SnGe2SiO8 (space group P2/m) was studied in vdW-DF3-opt1 (remark: doubtful: the cell and its end members may not have kept one structure), where its energy of mixing from Ge3SiO8 and Sn3SiO8 in the P2/m structure equals 32.72 meV/atom.